{"compound": "zinc-blende AlAs", "space_group": "F-43m", "system": "Cd on Al's site", "method": "DFT-r2SCAN", "shortest Cd–As bond length, q = 0 [Å]": 2.56, "distance of the Cd atom from the lattice site, charge 0 [Å]": 0.19, "shortest Cd–As bond length, q = -1 [Å]": 2.58, "distance of the Cd atom from the lattice site, charge -1 [Å]": 0.04}
{"compound": "CuAu-ordered GaAlAs2", "space_group": "P-4m2", "system": "Cd on Ga's site, an ordered alloy", "method": "DFT-r2SCAN", "shortest Cd–As bond length, q = -1 [Å]": 2.60, "distance of the Cd atom from the lattice site, charge -1 [Å]": 0.01}